Simulation summary

Formula, Space group, Method, Volume [Å³/atom]
ordered ScP0.5Sb0.5, C2/m, MACE-MPA-0 (machine-learned potential), 21.8
OsOF3, Cmcm, rev-vdW-DF2, 11.9